Calculations on an isolated Ru adatom on one Ir layer pseudomorphic with Rh(111) with RPBE (remark: the same calculation in r2SCAN+rVV10 missed its lab check on metal adatoms; functionals disagree on its spin; the added element's arrangement is assumed) yield an adsorption energy relative to the free atom (negative = bound) of -4.436 eV.

Calculations on a Si adatom on Cu(100) with GGA-PBEsol (remark: not checked against measurements) yield an adsorption energy relative to the free atom (negative = bound) of -5.144 eV.

With RPBE, we obtain for a single Cu adatom on the W_0.75Au_0.25 top layer of W(110) (remark: the same calculation in r2SCAN+rVV10 missed its lab check on metal adatoms; the added element's arrangement is assumed) an adsorption energy relative to the free atom (negative = bound) of -3.094 eV.

With r2SCAN+rVV10, we obtain for a F adatom on Ru(0001) (remark: not checked against measurements; the program warned about an electronic state) an adsorption energy relative to the free atom (negative = bound) of -4.179 eV.

With RPBE, we obtain for a single Cu adatom on the Mo_0.75Pd_0.25 top layer of Mo(110) (remark: the same calculation in r2SCAN+rVV10 missed its lab check on metal adatoms; the added element's arrangement is assumed) an adsorption energy relative to the free atom (negative = bound) of -2.892 eV.

With rev-vdW-DF2, we obtain for a single Cu adatom on bare Si(100), with buckled dimers (p(2×2)) (remark: the same calculation in r2SCAN+rVV10 missed its lab check on metal adatoms; the adatom is metastable, as it's lower once it enters or rearranges the surface) an adsorption energy relative to the free atom (negative = bound) of -2.877 eV.

With r2SCAN+rVV10, we obtain for an isolated W adatom on one Nb layer pseudomorphic with Ta(110) (remark: this method missed its lab check on metal adatoms; the added element's arrangement is assumed) an adsorption energy relative to the free atom (negative = bound) of -5.870 eV.

Calculations on a single Ru adatom on bare TiN(100) with rev-vdW-DF2 (remark: the same calculation in r2SCAN+rVV10 missed its lab check on metal adatoms) yield an adsorption energy relative to the free atom (negative = bound) of -4.226 eV.

With RPBE, we obtain for an isolated Ir adatom on Ir(111) with 0.25 ML of Pd substituted into the surface layer (remark: the same calculation in r2SCAN+rVV10 missed its lab check on metal adatoms; the added element's arrangement is assumed) an adsorption energy relative to the free atom (negative = bound) of -5.114 eV.

Calculations on a single Cu atom adsorbed on the bare (-111) surface of monoclinic HfO2 with GGA-PBEsol (remark: the same calculation in r2SCAN+rVV10 missed its lab check on metal adatoms) yield an adsorption energy relative to the free atom (negative = bound) of -1.506 eV.

Calculations on a Ti adatom on Ag(111) with r2SCAN+rVV10 (remark: this method missed its lab check on metal adatoms) yield an adsorption energy relative to the free atom (negative = bound) of -2.548 eV.